Calculated properties

compound	symmetry	system	method	Ta nearest-neighbour distance at the dislocation core [Å]	Löwdin atomic charge of Ta at the dislocation core [e]	separation between the most favourable binding site and the centre of the dislocation core [Å]	excess Voronoi cell volume at its preferred segregation site in the solute-free core [%]
tungsten (W)	Im-3m	substitutional Ta (W site) at the mixed-character 1/2⟨111⟩ dislocation with 71° between line and Burgers vector, Burgers vector 1/2⟨111⟩, line along ⟨111⟩, glide plane (110), one defect per 8.2 Å of line	GGA-PBEsol	2.73	0.11	2.4	13.0
platinum (Pt)	Fm-3m	Pt-site Ta impurity at the 60° dislocation (b = 1/2⟨110⟩), Burgers vector 1/2⟨110⟩, line along ⟨110⟩, glide plane (111), one defect per 8.3 Å of line	GGA-PBEsol	2.67	0.24	4.8	2.7